Simulation summary

[DFT (r2SCAN)] surface obtained by adding 10.2 Cl atoms per nm² to pristine Si(100) with tilted dimers in p(2×2) order, one impact of a neutral 15 eV Ar atom, normal incidence at 0 K, aimed 0.1 Å off the highest Si, the path missing an Cl 1.0 Å above the top by 1.85 Å and a top-level Si by 0.10 Å (remark: not checked against measurements; one trajectory, not a mean): net impact-induced energy change after slab relaxation, counting departed species at rest and taking the unimpacted slab plus free projectile as zero = 2.49 eV